DFT results

Calculations on Au on Si's site next to Ga on Si's site in diamond cubic Si (Fd-3m) (charge +1, spin 1/2, about Cs symmetry, nucleus: Au with 3 Si at 2.42 to 2.44 Å and 1 Ga at 2.64 Å, part of the defect, 2.42 Å from the atom with the most spin) with r²SCAN on HSE06 geometries (remark: transition-metal guests' couplings missed their lab check) yield an isotropic ¹⁹⁷Au hyperfine coupling a of -46.7 MHz and an axial ¹⁹⁷Au hyperfine coupling b (A∥ = a + 2b) of 15.1 MHz.
Calculations on Au on Ga's site in InGaZnO4 (P2/m) (Ga and Zn ordered in rows, charge -1, spin 1/2, about Cs symmetry, nucleus: Au with 5 O at 2.07 to 2.35 Å, part of the defect and with the most spin) with r²SCAN on HSE06 geometries (remark: transition-metal guests' couplings missed their lab check; the orbital term is left out, and may be large) yield an isotropic ¹⁹⁷Au hyperfine coupling a of 17.8 MHz and an axial ¹⁹⁷Au hyperfine coupling b (A∥ = a + 2b) of 21.7 MHz.